At the r2SCAN+rVV10//rev-vdW-DF2 level, cyclo[CH2CH2CH2CH2CH2CH2]/tetragonal WSi2(112) (Si-terminated) (remark: the same calculation in rev-vdW-DF2 missed its lab check) shows an adsorption energy (negative values indicate binding) of -0.47 eV and a formation energy referenced to gas-phase CH4 and H2 of 3.87 eV.